Q: What does r2SCAN+D3(BJ)-ATM give for PtCuAl4 (C2/m)?
A: The formation energy is -0.57 eV/atom.

Q: What does HSE give for hexagonal K2UF6 (P-62m, No. 189) (remark: doubtful: it includes the strain energy of another functional's geometry)?
A: The formation energy is -3.62 eV/atom.

Task: estimate the MACE-MPA-0 (machine-learned potential) result for tetragonal SrAu2Zn2 (I4/mmm, No. 139).
Answer: formation energy -0.52 eV/atom

Task: estimate the r²SCAN result for orthorhombic ordered PbS0.75Se0.25 (Pmmn, No. 59).
Answer: formation energy -0.67 eV/atom